{"compound": "Si in place of Ni at the Σ3 (111)[1-10] symmetric tilt boundary of CaF2-structure NiSi2", "system": "0.88 nm² per antisite atom", "method": "PBEsol", "remark": "not checked against measurements", "segregation energy from a substitutional site in bulk NiSi2 (negative if bound) (most stable site) [eV]": -0.99}
{"compound": "Cl substituting for Si at the coincidence interface of Si-terminated NiSi2(111) with Ti-terminated TiN(111)", "system": "solute on an Si site 1.0 Å from the interface, one per 0.88 nm², 7:12 cell match, 10.9° rotation, TiN strain -2.8% and -2.8%", "method": "r2SCAN", "remark": "not checked against measurements; an idealized interface, with no sites tried inside the TiN", "segregation energy from a substitutional site in bulk NiSi2 (negative if bound) [eV]": -0.69}
{"compound": "Sb substituting for Si at the metastable form of the coincidence interface of Si-terminated NiSi2(111) with O-terminated α-quartz SiO2(0001)", "system": "solute on an Si site 2.0 Å from the interface, one per 0.88 nm², 7:4 cell match, 19.1° rotation, SiO2 strain 2.4% and 2.4%", "method": "r2SCAN", "remark": "not checked against measurements; an idealized interface, with no sites tried inside the SiO2; the partner has distorted; the clean interface may be only metastable", "segregation energy from a substitutional site in bulk NiSi2 (negative if bound) [eV]": -1.26}